K3SnTe3 in C2/m, no. 12
functional: r2SCAN+rVV10
bulk modulus: 16 GPa